Simulation summary

* As₂KRh₂ in I4/mmm, r2SCAN structure: r2SCAN + SOC a-axis ρ₀λ figure of merit in the constant-mean-free-path approximation 17.6 ×10⁻¹⁶ Ω m², ρλ along the c axis at constant λ 162 ×10⁻¹⁶ Ω m², resistivity-mean free path product ρλ in the constant-λ approximation (from the orientationally averaged conductivity) 25.1 ×10⁻¹⁶ Ω m²
* bare (0001) face of beta-Si₃N₄, O atom (in O2; bonded to O, and to Si of the surface) of reacted O3 (split into O (on Si) and O2 (on N and Si)), coverage 0.67 per nm²: PBEsol ΔSCF on r2SCAN+rVV10 geometries (remark: its lab check passed, but had no case like this; the surface is metastable, as it has a lower form; other products may be lower; less sure, as electrons probably drifted into a level that the hole pulls down) E_B(O 1s) (adsorbate-free surface E_vac = 0, calibrated to one experimental line) 536.59 eV
* appearance of Hf⁺ from gas-phase HfS under electron impact (co-products: S + 2 e⁻): ωB97M-V//ωB97X-D3(BJ) (remark: not checked against measurements; includes a large, rough spin-orbit shift; spin-contaminated; an atom's spin-orbit lowering may be too small) thermochemical threshold E_th(0 K) 12.33 eV
* hydroxylated ZrO₂(1̄11) in the monoclinic phase, with 4.5 bridging OH/nm², reaction O-H* + MoO2Cl2 → O-MoO2Cl* + HCl at a full inhibitor layer of acetylacetone (enol) (bound by Hacac + OH* → C5H7O2* + H2O; 3.0 per nm²), less one molecule per cell,, 1.33 nm² cell: optB88-vdW//r2SCAN+rVV10 (remark: not checked against measurements; the reference layer relaxed to a lower form) E(separated products) − E(separated reactants) -1.11 eV